Simulation summary

Ta2Se3 (110) surface (P2_1/m), 5.9 Å film
functional: GAM
remark: doubtful: the gap is so narrow that the bands may be crossed or inverted
theoretical VBM–CBM gap: 0.10 eV

TaV4Mo5 (P4/mmm)
functional: PBEsol
remark: without LO-TO splitting
highest phonon wavenumber at q = 0 (without LO–TO splitting): 315 cm-1

Zr3SiO (Cmcm)
functional: HISS
average DOS within approximately ±0.4 eV of the Fermi level: 0.255 states/eV per atom

SrNiSi2 (10-10) surface (R-3m), 5.6 Å film
functional: r2SCAN
vacuum work function: 3.40 eV

Sc3In2Te6 (C2/m), Bi_In defect, 1 in 6
functional: r2SCAN
lattice constant a: 7.295 Å
b lattice parameter: 12.63 Å
c-axis length: 8.005 Å
⟨d⟩ from the doped site to its 6 NNs: 3.170 Å
atomic volume change ΔΩ/Ω0: 1.193 %

MgScRhPt (110) surface (F-43m), 6.7 Å film
functional: HSE06
vacuum work function: 4.14 eV

Pt3Au (Pmmm), Va_Pt^{0} defect (next to 2 Au and 10 Pt), 32-atom cell, Pt-rich
functional: HSE06
remark: doubtful: it includes the strain energy of another functional's geometry
defect formation energy: 0.87 eV

Mn5Co (Cmmm)
functional: SevenNet-l3i5 (machine-learned potential)
atomic volume: 10.7 Å³ per atom